{"formula": "CaHoPd2", "sg": "#225", "case": "biaxial ε∥ = -1.5%, (001) plane", "xc": "PBEsol", "remark": "not the ground state", "mean carrier speed at the Fermi energy [10⁵ m/s]": 1.076, "degree of spin polarisation around EF [%]": -83.94, "highest spin moment of any atom [μB]": 3.540, "E_strain [meV atom⁻¹]": 2.481, "average of the two in-plane principal stresses (tension taken as positive) [GPa]": -1.691}
{"formula": "WS2", "case": "sheet", "xc": "HSE06@PBE", "calculated lowest direct bandgap [eV]": 2.482}
{"formula": "ScGeSbTe4", "sg": "#67", "case": "biaxial ε∥ = -0.8%, (001) plane", "xc": "PBE", "calculated E_gap [eV]": 0.0}
{"formula": "Ti2TaMo3", "sg": "#65", "case": "biaxial ε∥ = -2%, (001) plane", "xc": "PBEsol", "calculated E_gap [eV]": 0.0}
{"formula": "BaSrRu2O6", "sg": "P4/mmm", "xc": "r²SCAN+rVV10", "net spin moment [μB per atom]": 0.4}
{"formula": "EuScNi4B4", "sg": "#99", "xc": "PBE+U", "ΔEf [eV/atom]": -0.3}
{"formula": "Al3PAs2", "sg": "#156", "xc": "PBEsol", "elastic stiffness coefficient c13 [GPa]": 40.75, "elastic stiffness coefficient c33 [GPa]": 149.1, "elastic stiffness coefficient c44 [GPa]": 36.47, "Poisson's ratio νH in the Hill approximation": 0.271, "Vickers hardness predicted by an empirical model [GPa]": 6.261, "polycrystalline longitudinal elastic wave velocity vl [km s⁻¹]": 6.346}
{"formula": "Li2SeO", "sg": "#186", "xc": "TPSS", "DOS within ~0.2 eV of EF [states/eV per atom]": 0.196}
{"formula": "Sr2CoSn2O7", "sg": "#113", "xc": "r2SCAN", "net spin moment [μB per atom]": 0.0}
{"formula": "W2Nb2Se7Te", "sg": "P3m1", "xc": "PBE+D3(BJ)", "ΔEf [eV/atom]": -0.6}
{"formula": "ordered CuS0.5Se0.5", "sg": "#99", "case": "using the Fe2SSe cell parameters", "xc": "LDA", "DOS within ~0.2 eV of EF [states/eV per atom]": 0.638, "mean carrier speed at the Fermi energy [10⁵ m/s]": 4.589}
{"formula": "ordered YScAl0.5In0.5N3", "sg": "#10", "xc": "r2SCAN", "ΔEf [eV/atom]": -1.5}